DFT results

r²SCAN predicts that an O atom (bonded to 3 In and 1 Zn; 2.83 Å from the defect) at interstitial H (charge -1; as H on metal; nearest metals In at 1.8 Å, Zn at 2.7 Å, In at 2.9 Å, In at 3.3 Å and Ga at 3.3 Å) in amorphous In-Ga-Zn oxide (In:Ga:Zn = 10:1:1) (remark: not checked against measurements; a learned potential made the glass; the structure isn't a minimum in HSE06; usually not the lowest form at this charge; without the cell's charged background, about 0.2 eV higher per unit of positive charge; with the core hole its sign may differ) has an initial-state O 1s core-level shift (CLS) from the mean O binding energy in the defect-free film of 0.24 eV and an initial-state O 1s core-level binding energy shift relative to the same atom in the defect-free structure of -0.03 eV. r²SCAN gives an O atom (bonded to 2 In and 1 Ga; 3.40 Å from the defect) at interstitial H (charge +1; as a hydroxyl; nearest metals Ga at 2.4 Å, Ga at 2.5 Å, In at 3.0 Å, Ga at 3.2 Å and Ga at 3.3 Å) in In-Ga-O in the amorphous phase (In:Ga at. ratio 1:2) (remark: not checked against measurements; a learned potential made the glass; includes a lasting rearrangement of the glass; without the cell's charged background, about 0.2 eV higher per unit of positive charge; with the core hole its sign may differ) an initial-state O 1s core-level shift (CLS) from the mean O binding energy in the defect-free film of -0.37 eV and an initial-state O 1s core-level binding energy shift relative to the same atom in the defect-free structure of 0.10 eV. r²SCAN gives an O atom (bonded to 2 In and 1 Ga; 3.97 Å from the defect) at an O vacancy (charge 0; the missing O was bonded to 1 In, 1 Ga and 1 Zn; nearest metals In at 1.8 Å, Ga at 2.5 Å, Zn at 2.6 Å, Zn at 2.7 Å and In at 3.3 Å) in amorphous InGaZnO_x (In/Ga/Zn molar ratio 3/2/1) (remark: not checked against measurements; a learned potential made the glass; it may ionize in a larger cell; with the core hole its sign may differ) an initial-state O 1s core-level shift (CLS) from the mean O binding energy in the defect-free film of -0.46 eV and an initial-state O 1s core-level binding energy shift relative to the same atom in the defect-free structure of 0.06 eV. r²SCAN predicts that an O atom (bonded to 2 In and 1 Ga; 2.87 Å from the defect) at an O vacancy (charge +2; the missing O was bonded to 2 In and 1 Ga; nearest metals In at 2.3 Å, In at 2.4 Å, Ga at 3.3 Å, In at 3.4 Å and In at 3.6 Å) in In-Ga-O in the amorphous phase (In:Ga at. ratio 1:1) (remark: not checked against measurements; a learned potential made the glass; without the cell's charged background, about 0.2 eV higher per unit of positive charge; with the core hole its sign may differ) has an initial-state O 1s core-level shift (CLS) from the mean O binding energy in the defect-free film of 0.12 eV and an initial-state O 1s core-level binding energy shift relative to the same atom in the defect-free structure of 0.30 eV. r²SCAN predicts that an O atom (bonded to 1 In, 1 Ga and 1 Zn; 3.58 Å from the defect) at an O vacancy (charge +2; the missing O was bonded to 1 In, 1 Ga and 2 Zn; nearest metals Zn at 1.9 Å, Ga at 2.0 Å, Zn at 2.4 Å, In at 2.5 Å and Ga at 3.2 Å) in InGaZnO4 with an amorphous structure (remark: not checked against measurements; a learned potential made the glass; without the cell's charged background, about 0.2 eV higher per unit of positive charge; with the core hole its sign may differ) has an initial-state O 1s core-level shift (CLS) from the mean O binding energy in the defect-free film of -0.15 eV and an initial-state O 1s core-level binding energy shift relative to the same atom in the defect-free structure of 0.00 eV. r²SCAN predicts that an O atom (neighbours Ga at 1.87 Å (which has 3 O), Ga at 1.88 Å (5 O), Ga at 1.98 Å (5 O); 3.06 Å from the defect) at an O vacancy (charge 0; the missing O was bonded to 3 Ga; nearest metals Ga at 1.4 Å, Ga at 1.6 Å, Ga at 2.0 Å, Zn at 3.4 Å and Ga at 3.5 Å) in Ga-Zn-O in the amorphous phase (Ga:Zn at. ratio 2:1) (remark: not checked against measurements; a learned potential made the glass; with the core hole its sign may differ) has an initial-state O 1s core-level shift (CLS) from the mean O binding energy in the defect-free film of -0.40 eV and an initial-state O 1s core-level binding energy shift relative to the same atom in the defect-free structure of -0.41 eV. r²SCAN predicts that an O atom (bonded to 1 In and 2 Ga; 3.43 Å from the defect) at an O vacancy holding one H (charge +1; as H on metal; the missing O was bonded to 1 In and 2 Ga; nearest metals In at 1.6 Å, Ga at 1.9 Å, Ga at 3.2 Å, In at 3.2 Å and Ga at 3.3 Å) in In-Ga-O in the amorphous phase (In:Ga at. ratio 2:1) (remark: not checked against measurements; a learned potential made the glass; includes a lasting rearrangement of the glass; without the cell's charged background, about 0.2 eV higher per unit of positive charge; with the core hole its sign may differ) has an initial-state O 1s core-level shift (CLS) from the mean O binding energy in the defect-free film of -0.46 eV and an initial-state O 1s core-level binding energy shift relative to the same atom in the defect-free structure of 0.05 eV. r²SCAN gives an O atom (bonded to 2 Ga and 1 Zn; 3.27 Å from the defect) at interstitial H (charge +1; as a hydroxyl; nearest metals Zn at 2.4 Å, Zn at 2.4 Å, Zn at 2.6 Å, Ga at 2.8 Å and Zn at 2.8 Å) in amorphous InGaZnO_x (In/Ga/Zn molar ratio 1/3/6) (remark: not checked against measurements; a learned potential made the glass; includes a lasting rearrangement of the glass; without the cell's charged background, about 0.2 eV higher per unit of positive charge; with the core hole its sign may differ) an initial-state O 1s core-level shift (CLS) from the mean O binding energy in the defect-free film of -0.02 eV and an initial-state O 1s core-level binding energy shift relative to the same atom in the defect-free structure of 0.05 eV. r²SCAN gives an O atom (bonded to 4 In; 2.73 Å from the defect) at an O vacancy with one H 2.8 Å away (charge -1; as H on metal; the missing O was bonded to 2 In and 1 Zn; the metals nearest to the vacant site are In at 1.8 Å, Zn at 1.9 Å, In at 2.5 Å, Zn at 2.7 Å and In at 3.6 Å) in In-Zn-O in the amorphous phase (In:Zn at. ratio 5:1) (remark: not checked against measurements; a learned potential made the glass; it may ionize in a larger cell; metals trap two of the electrons, and in HSE06 such forms are almost never as stable as charge +1; without the cell's charged background, about 0.2 eV higher per unit of positive charge; with the core hole its sign may differ) an initial-state O 1s core-level shift (CLS) from the mean O binding energy in the defect-free film of -0.14 eV and an initial-state O 1s core-level binding energy shift relative to the same atom in the defect-free structure of -0.11 eV. r²SCAN predicts that an O atom (bonded to 2 Ga and 1 Zn; 3.94 Å from the defect) at an O vacancy (charge 0; the missing O was bonded to 1 In and 2 Ga; nearest metals In at 1.2 Å, Ga at 1.6 Å, Ga at 3.2 Å, Ga at 3.3 Å and Ga at 3.4 Å) in amorphous InGaZnO_x (In/Ga/Zn molar ratio 1/4/1) (remark: not checked against measurements; a learned potential made the glass; includes a lasting rearrangement of the glass; with the core hole its sign may differ) has an initial-state O 1s core-level shift (CLS) from the mean O binding energy in the defect-free film of -0.43 eV and an initial-state O 1s core-level binding energy shift relative to the same atom in the defect-free structure of -0.27 eV. r²SCAN gives an O atom (neighbours Ga at 1.85 Å (which has 4 O), In at 2.10 Å (4 O), In at 2.49 Å (6 O)) in amorphous InGaZnO_x (In/Ga/Zn molar ratio 4/1/1) (pristine structure from quench run 7) (remark: not checked against measurements; a learned potential made the glass) an initial-state O 1s core-level shift (CLS) from the mean O binding energy in the defect-free film of 0.17 eV. r²SCAN gives an O atom (bonded to 2 Ga and 1 Zn; 3.84 Å from the defect) at interstitial H (charge +1; as a hydroxyl; nearest metals Ga at 2.4 Å, Zn at 2.5 Å, Ga at 3.0 Å, Ga at 3.1 Å and Ga at 3.2 Å) in Ga-Zn-O in the amorphous phase (Ga:Zn at. ratio 5:1) (remark: not checked against measurements; a learned potential made the glass; without the cell's charged background, about 0.2 eV higher per unit of positive charge; with the core hole its sign may differ) an initial-state O 1s core-level shift (CLS) from the mean O binding energy in the defect-free film of -0.17 eV and an initial-state O 1s core-level binding energy shift relative to the same atom in the defect-free structure of 0.34 eV. r²SCAN predicts that an O atom (neighbours Zn at 1.78 Å (which has 3 O), Zn at 1.91 Å (4 O), Zn at 1.91 Å (4 O); 3.05 Å from the defect) at an O vacancy holding one H (charge +1; as H on metal; the missing O was bonded to 1 Ga and 2 Zn; nearest metals Ga at 1.8 Å, Zn at 1.9 Å, Zn at 2.4 Å, Zn at 3.3 Å and Zn at 3.6 Å) in amorphous Ga-Zn oxide (Ga:Zn = 1:5) (remark: not checked against measurements; a learned potential made the glass; without the cell's charged background, about 0.2 eV higher per unit of positive charge; with the core hole its sign may differ) has an initial-state O 1s core-level shift (CLS) from the mean O binding energy in the defect-free film of -0.26 eV and an initial-state O 1s core-level binding energy shift relative to the same atom in the defect-free structure of 0.60 eV. r²SCAN gives an O atom (bonded to 3 Zn; 3.36 Å from the defect) at an O vacancy (charge +2; the missing O was bonded to 1 Ga and 3 Zn; nearest metals Ga at 2.1 Å, Zn at 2.4 Å, Zn at 2.4 Å, Zn at 2.6 Å and Zn at 3.3 Å) in Ga-Zn-O in the amorphous phase (Ga:Zn at. ratio 1:2) (remark: not checked against measurements; a learned potential made the glass; includes a lasting rearrangement of the glass; without the cell's charged background, about 0.2 eV higher per unit of positive charge; with the core hole its sign may differ) an initial-state O 1s core-level shift (CLS) from the mean O binding energy in the defect-free film of -0.23 eV and an initial-state O 1s core-level binding energy shift relative to the same atom in the defect-free structure of 0.03 eV. r²SCAN predicts that an O atom (bonded to 4 In; 3.65 Å from the defect) at interstitial H (charge -1; as a hydroxyl; nearest metals Zn at 2.6 Å, In at 2.7 Å, In at 3.0 Å, In at 3.1 Å and In at 3.1 Å) in amorphous InGaZnO_x (In/Ga/Zn molar ratio 2/1/1) (remark: not checked against measurements; a learned potential made the glass; metals trap two of the electrons, and in HSE06 such forms are almost never as stable as charge +1; includes a lasting rearrangement of the glass; without the cell's charged background, about 0.2 eV higher per unit of positive charge; with the core hole its sign may differ) has an initial-state O 1s core-level shift (CLS) from the mean O binding energy in the defect-free film of 0.03 eV and an initial-state O 1s core-level binding energy shift relative to the same atom in the defect-free structure of -0.01 eV. r²SCAN predicts that an O atom (bonded to 3 Ga; 2.63 Å from the defect) at interstitial H (charge -1; as H on metal; nearest metals Ga at 1.5 Å, Ga at 2.5 Å, Ga at 2.8 Å, Ga at 3.0 Å and Ga at 3.2 Å) in Ga2O3 with an amorphous structure (remark: not checked against measurements; a learned potential made the glass; usually not the lowest form at this charge; includes a lasting rearrangement of the glass; without the cell's charged background, about 0.2 eV higher per unit of positive charge; with the core hole its sign may differ) has an initial-state O 1s core-level shift (CLS) from the mean O binding energy in the defect-free film of 0.17 eV and an initial-state O 1s core-level binding energy shift relative to the same atom in the defect-free structure of -0.52 eV.